Simulation summary

compound, symmetry, case, method, remark, energy per atom referenced to the Cm-ordered phase with 58% unlike pairs [meV atom⁻¹]
ordered Cs₀.₇₅Rb₁.₂₅O, R3m, -, PBEsol, -, -0.257
ordered Cd₀.₅Zn₀.₅O, Pmc2₁, "P1-ordered, unlike-pair fraction 67%", LDA, doubtful: it includes the strain energy of another functional's geometry, -17.37
MgZnTe2, Pm, -, PET-OMat-S (machine-learned potential), -, 3.482
Mg2Zn2S3Se, P1, P1 order with 50% unlike pairs, PET-OMat-S (machine-learned potential), -, 13.66
ordered In₀.₅Ga₀.₅Sb, Pm, -, HSEsol, doubtful: it includes the strain energy of another functional's geometry, 5.601